Relaxed structures from a DFT study of the aqueous equilibrium [Zr(OH)4(H2O)2] + C5H9NO4 ⇌ [Zr(C5H8NO4)(OH)3(H2O)] + 2 H2O; ligand, in any protonation state: L-glutamate

They can include metastable forms and fragments. Learned potentials proposed many of the starting structures.

A dissolved species (5 C, 13 H, 1 N, 8 O and 1 Zr atoms, singlet), relaxed in B3LYP-D4 in a continuum of water:
28
pbc="F F F"
Zr -0.099 1.634 -1.427
N -0.272 0.453 2.217
C 0.673 -0.657 1.868
C -0.046 -1.985 1.568
C -1.161 -1.985 0.505
C -0.7 -1.436 -0.83
O -1.122 -0.256 -1.134
O 0.095 -2.07 -1.551
C 1.653 -0.23 0.756
O 2.706 -0.869 0.656
O 1.318 0.75 0.005
H -1.099 0.094 2.712
H -0.605 1.04 1.403
H 1.285 -0.827 2.763
H 0.739 -2.704 1.29
H -0.483 -2.346 2.512
H -1.487 -3.027 0.37
H -2.024 -1.399 0.852
O 1.276 2.99 -1.94
O -1.519 2.194 -2.708
O 0.959 0.153 -2.887
O -0.943 2.372 0.291
H 0.185 1.116 2.855
H 2.241 2.984 -1.982
H -2.412 1.868 -2.883
H 1.921 0.237 -2.988
H 0.78 -0.774 -2.578
H -1.861 2.679 0.285

A dissolved species (5 C, 15 H, 1 N, 9 O and 1 Zr atoms, singlet), relaxed in B3LYP-D4 in a continuum of water:
31
pbc="F F F"
Zr -1.19 -2.369 0.426
N 1.054 2.807 1.122
C 0.844 1.672 0.17
C -0.135 2.129 -0.924
C -0.234 1.218 -2.145
C -0.646 -0.224 -1.905
O -1.069 -0.531 -0.726
O -0.574 -1.041 -2.842
C 2.212 1.244 -0.394
O 3.065 2.138 -0.583
O 2.351 0.014 -0.658
H 1.601 2.517 1.944
H 1.57 3.572 0.664
H 0.416 0.85 0.75
H -1.125 2.251 -0.457
H 0.183 3.125 -1.275
H 0.713 1.196 -2.707
H -0.977 1.643 -2.841
O -1.231 -3.325 -1.334
O -0.64 -3.914 1.59
O -1.067 -0.882 2.257
O -3.15 -2.292 0.841
O 1.025 -1.91 0.45
H 0.158 3.182 1.464
H -1.061 -2.718 -2.087
H 0.224 -4.313 1.756
H -1.671 -0.122 2.273
H -0.191 -0.53 2.483
H -3.599 -1.919 1.612
H 1.503 -1.124 0.02
H 1.641 -2.347 1.054

A dissolved species (5 C, 11 H, 1 N, 7 O and 1 Zr atoms, singlet), relaxed in B3LYP-D4 in a continuum of water:
25
pbc="F F F"
Zr 1.7 0.223 0.767
N 0.356 0.083 -1.241
C -0.827 0.968 -1.173
C -2.111 0.199 -0.812
C -2.222 -0.405 0.605
C -1.027 -1.264 0.964
O -0.061 -0.643 1.577
O -0.931 -2.453 0.629
C -0.513 2.128 -0.213
O 0.582 2.009 0.481
O -1.266 3.097 -0.135
H 0.089 -0.855 -1.551
H 0.998 0.43 -1.958
H -1.008 1.431 -2.156
H -2.96 0.884 -0.951
H -2.225 -0.599 -1.563
H -2.31 0.399 1.349
H -3.133 -1.019 0.641
O 3.269 0.46 -0.404
O 2.455 0.684 2.542
O 1.928 -1.997 0.389
H 2.079 0.9 3.406
H 1.079 -2.492 0.431
H 3.635 0.156 -1.244
H 2.422 -2.323 -0.381

A dissolved species (5 C, 13 H, 1 N, 8 O and 1 Zr atoms, singlet), relaxed in B3LYP-D4 in a continuum of water:
28
pbc="F F F"
Zr -1.361 -0.702 -0.219
N 0.992 -0.994 -0.59
C 1.786 -0.84 0.642
C 2.394 0.57 0.792
C 1.549 1.769 0.319
C 0.207 1.929 1.012
O -0.749 1.149 0.609
O 0.041 2.763 1.91
C 0.902 -1.266 1.823
O -0.34 -1.491 1.542
O 1.388 -1.395 2.95
H 1.068 -1.956 -0.928
H 1.353 -0.409 -1.346
H 2.63 -1.548 0.646
H 2.681 0.702 1.846
H 3.326 0.592 0.208
H 1.365 1.697 -0.764
H 2.137 2.679 0.494
O -0.819 0.454 -2.206
O -3.228 0.467 -0.951
O -2.931 -1.314 0.923
O -1.498 -2.237 -1.498
H -0.627 1.4 -2.096
H -1.457 0.395 -2.936
H -3.138 1.373 -1.291
H -3.955 0.48 -0.307
H -2.739 -1.851 1.705
H -0.976 -2.417 -2.292

A dissolved species with 12 outer waters (5 C, 37 H, 1 N, 20 O and 1 Zr atoms, singlet), relaxed in B3LYP-D4 in a continuum of water:
64
pbc="F F F"
Zr -0.326 -0.147 -1.341
N -0.272 -1.094 2.484
C 0.691 -2.179 2.145
C 0.023 -3.556 1.961
C -1.176 -3.664 0.999
C -0.864 -3.163 -0.397
O -1.338 -2.003 -0.713
O -0.135 -3.821 -1.162
C 1.568 -1.768 0.947
O 2.67 -2.326 0.824
O 1.115 -0.883 0.15
H -1.127 -1.429 2.976
H -0.6 -0.584 1.648
H 1.373 -2.271 3
H 0.818 -4.25 1.651
H -0.317 -3.891 2.952
H -1.451 -4.727 0.938
H -2.036 -3.113 1.398
O 1.009 1.213 -2.058
O -1.837 0.329 -2.521
O 0.615 -1.698 -2.696
O -1.019 0.91 0.3
H 0.195 -0.375 3.087
H 1.825 1.39 -1.536
H -2.775 0.501 -2.305
H 1.586 -1.619 -2.95
H 0.461 -2.604 -2.328
H -1.574 1.694 0.096
O 1.158 0.905 3.85
H 0.655 1.404 4.511
H 1.18 1.485 3.045
O 1.144 2.137 1.447
H 0.994 3.091 1.237
H 0.369 1.668 1.038
O -3.335 -0.616 0.76
H -2.907 -1.338 0.254
H -2.599 0.038 0.778
O -0.289 3.675 -1.82
H 0.172 2.809 -1.937
H -1.179 3.436 -1.482
O -4.332 0.903 -1.336
H -5.276 0.856 -1.547
H -4.181 0.294 -0.573
O 4.236 -0.821 -0.927
H 3.913 0.078 -0.697
H 3.713 -1.414 -0.338
O -2.955 -1.61 3.35
H -3.291 -0.974 4
H -3.221 -1.245 2.473
O 3.133 -1.34 -3.389
H 2.98 -0.472 -3.83
H 3.575 -1.126 -2.528
O 3.147 1.682 -0.342
H 3.648 2.506 -0.431
H 2.489 1.841 0.385
O 2.212 1.049 -4.47
H 1.717 1.177 -3.616
H 2.798 1.817 -4.539
O 0.665 4.688 0.532
H 0.365 4.378 -0.363
H 1.471 5.199 0.368
O -2.713 2.989 -0.574
H -3.142 3.611 0.031
H -3.416 2.366 -0.871

A dissolved species with 12 outer waters (5 C, 37 H, 1 N, 20 O and 1 Zr atoms, singlet), relaxed in B3LYP-D4 in a continuum of water:
64
pbc="F F F"
Zr 0.233 0.368 -1.621
N 0.765 -0.932 2.026
C 1.78 -1.854 1.449
C 1.237 -3.284 1.256
C -0.135 -3.447 0.567
C -0.187 -2.754 -0.776
O -0.542 -1.51 -0.757
O 0.167 -3.337 -1.817
C 2.429 -1.255 0.185
O 3.453 -1.803 -0.242
O 1.886 -0.224 -0.353
H 0.158 -1.397 2.728
H 0.12 -0.581 1.31
H 2.593 -1.917 2.185
H 2.005 -3.846 0.705
H 1.161 -3.745 2.252
H -0.314 -4.522 0.429
H -0.929 -3.045 1.209
O 1.116 1.741 -2.81
O -1.557 0.493 -2.543
O 1.073 -1.154 -3.099
O -0.271 1.607 -0.043
H 1.234 -0.099 2.466
H 0.674 1.945 -3.657
H -2.313 -0.122 -2.39
H 2.076 -1.175 -3.121
H 0.779 -2.061 -2.826
H -1.003 2.204 -0.273
O -3.47 1.645 1.164
H -2.713 1.923 1.723
H -3.29 2.048 0.285
O 2.207 1.226 3.034
H 2.15 1.878 2.29
H 1.768 1.659 3.782
O 1.99 2.847 0.846
H 1.785 3.773 1.041
H 1.155 2.469 0.468
O -2.825 -1.016 0.843
H -1.963 -1.068 0.381
H -3.019 -0.051 0.95
O 3.804 1.64 -3.056
H 2.819 1.736 -2.955
H 4.18 2.043 -2.258
O -3.676 -1.171 -1.869
H -3.546 -1.165 -0.894
H -4.539 -0.753 -2.011
O -2.938 2.596 -1.407
H -2.569 3.451 -1.673
H -2.421 1.914 -1.904
O -1.152 0.582 4.773
H -0.261 0.487 5.143
H -1.038 1.148 3.972
O -1.657 -1.776 3.391
H -1.58 -0.956 3.931
H -2.134 -1.507 2.576
O 3.738 -1.119 -2.945
H 3.759 -1.346 -1.987
H 3.868 -0.139 -2.971
O -0.935 1.799 -4.893
H -1.441 2.623 -4.944
H -1.303 1.324 -4.109
O -1.053 2.107 2.517
H -0.631 1.835 1.663
H -0.756 3.017 2.667

A dissolved species with 12 outer waters (5 C, 37 H, 1 N, 20 O and 1 Zr atoms, singlet), relaxed in B3LYP-D4 in a continuum of water:
64
pbc="F F F"
Zr -0.245 -1.027 0.436
N 2.133 -0.764 0.271
C 2.718 -0.19 1.498
C 2.945 1.334 1.414
C 1.909 2.192 0.664
C 0.484 2.121 1.169
O -0.132 1.003 1.033
O -0.081 3.108 1.681
C 1.842 -0.625 2.674
O 0.772 -1.273 2.368
O 2.184 -0.375 3.838
H 2.477 -1.719 0.145
H 2.449 -0.251 -0.554
H 3.704 -0.639 1.698
H 3.073 1.709 2.44
H 3.906 1.495 0.902
H 1.88 1.9 -0.397
H 2.243 3.237 0.703
O 0.096 -0.099 -1.642
O -2.328 -0.394 -0.365
O -1.67 -1.874 1.716
O 0.058 -2.735 -0.534
H -0.123 0.869 -1.781
H -0.274 -0.595 -2.419
H -2.426 0.493 -0.797
H -2.983 -0.354 0.368
H -1.274 -2.24 2.52
H 0.61 -2.958 -1.321
O -2.863 2.658 1.61
H -3.053 1.74 1.899
H -1.895 2.785 1.742
O 0.151 -0.85 5.667
H 0.871 -0.708 5.008
H -0.615 -1.105 5.131
O 1.333 -3.316 -2.894
H 2.223 -2.9 -2.983
H 0.719 -2.729 -3.379
O -2.445 -2.825 -1.888
H -2.68 -1.958 -1.501
H -1.599 -3.019 -1.426
O -3.533 -3.654 0.772
H -3.378 -3.6 -0.187
H -2.868 -3.019 1.139
O -0.388 2.481 -2.039
H -1.333 2.522 -1.749
H -0.397 2.704 -2.982
O -0.773 -1.605 -3.707
H -1.51 -2.084 -3.257
H -1.145 -1.224 -4.517
O -3.547 -0.038 2.11
H -4.388 -0.396 2.43
H -2.879 -0.773 2.188
O 1.219 5.471 2.244
H 0.822 6.131 1.657
H 0.768 4.626 2.009
O -2.859 2.179 -1.037
H -2.938 2.445 -0.078
H -3.699 2.41 -1.461
O 2.712 0.374 -2.641
H 2.734 1.109 -3.272
H 1.764 0.231 -2.434
O 3.807 -2.091 -3.029
H 4.228 -2.163 -3.899
H 3.488 -1.157 -2.971

A dissolved species with 12 outer waters (5 C, 37 H, 1 N, 20 O and 1 Zr atoms, singlet), relaxed in B3LYP-D4 in a continuum of water:
64
pbc="F F F"
Zr -0.255 0.2 0.355
N 1.943 -0.639 -0.058
C 2.884 -0.317 1.028
C 3.733 0.943 0.757
C 3.081 2.104 -0.014
C 1.859 2.736 0.618
O 0.807 2 0.73
O 1.863 3.925 0.985
C 2.073 -0.268 2.324
O 0.796 -0.323 2.193
O 2.643 -0.217 3.426
H 1.828 -1.659 -0.082
H 2.324 -0.381 -0.97
H 3.595 -1.147 1.173
H 4.125 1.302 1.72
H 4.604 0.629 0.165
H 2.777 1.765 -1.018
H 3.84 2.885 -0.155
O 0.165 0.804 -1.827
O -1.937 1.673 -0.231
O -1.782 -0.161 1.669
O -0.719 -1.533 -0.631
H 0.259 1.787 -1.977
H -0.571 0.505 -2.423
H -2.034 2.066 -1.134
H -2.83 1.323 -0.007
H -1.611 -0.771 2.417
H -1.496 -2.006 -0.3
O -1.225 -1.999 3.752
H -0.511 -1.656 4.351
H -1.933 -2.308 4.337
O -4.057 0.046 0.419
H -4.844 0.181 0.965
H -3.297 -0.169 1.04
O -0.308 -3.949 2.012
H -0.624 -3.244 2.627
H -1.087 -4.185 1.487
O 0.184 3.458 -2.331
H 0.006 3.932 -1.488
H -0.716 3.357 -2.707
O 1.877 -3.713 0.268
H 1.101 -3.753 0.871
H 1.495 -3.67 -0.633
O 0.781 -0.988 5.32
H 1.216 -1.648 5.881
H 1.48 -0.686 4.688
O -3.863 -1.237 -2
H -3.657 -2.167 -1.821
H -3.969 -0.822 -1.11
O 0.757 -3.02 -2.24
H 0.125 -2.472 -1.688
H 0.201 -3.587 -2.795
O -0.678 4.665 0.099
H -1.237 3.898 0.304
H 0.161 4.485 0.582
O 1.996 -0.782 -3.41
H 1.612 -1.626 -3.083
H 1.451 -0.108 -2.96
O -1.924 0.048 -3.389
H -1.792 -0.383 -4.246
H -2.61 -0.486 -2.904
O -2.412 2.631 -2.772
H -3.289 2.992 -2.968
H -2.372 1.738 -3.19
